| formula | symmetry | system | experiment | method | result |
|---|---|---|---|---|---|
| tetragonal Y4PtIn3 (110) surface | P4/mmm | t_film = 10.0 Å | - | r²SCAN | average nearest-neighbor distance ⟨dNN⟩ 3.105 Å; distance between the top and bottom atomic planes of the slab 7.668 Å; minimum atomic pair distance r_min 2.794 Å |
| Ni3P | Cmcm | (001) surface, 16.4 Å film | bulk Ni3P (I-4): band gap 0 eV (a metal, no gap) | HSE | computed band gap Eg 0.00 eV |